Simulation summary

formula; space group; method; electron effective mass m* [m_e]
PbMn3Br8 (lead manganese bromide); R-3m; r2SCAN+U+rVV10; 2.70
C28H16Cu2F8N2O10; P-1; r2SCAN+rVV10; 19.00